Ca5P8 [C2/m]
functional: r2SCAN+rVV10
formation energy: -1.09 eV/atom

MgNaAs [P4/nmm]
functional: r2SCAN meta-GGA
formation energy: -0.79 eV/atom

α-cesium monoantimonide [P212121]
functional: r2SCAN meta-GGA
formation energy: -0.62 eV/atom

Th2TcAl3 [P63/mmc]
functional: r2SCAN meta-GGA
formation energy: -0.48 eV/atom

ordered Hf0.5Ti1.5C [P-3m1]
functional: r2SCAN meta-GGA
formation energy: -0.69 eV/atom

AlMnTa [Imma]
functional: r2SCAN meta-GGA
formation energy: -0.31 eV/atom

Sr7Ra6H26 [C2/m]
functional: r2SCAN meta-GGA
formation energy: -0.50 eV/atom

B1 yttrium monobismuthide
functional: r2SCAN+rVV10
formation energy: -1.14 eV/atom
measured: formation enthalpy -44 kcal/mol (NaCl type)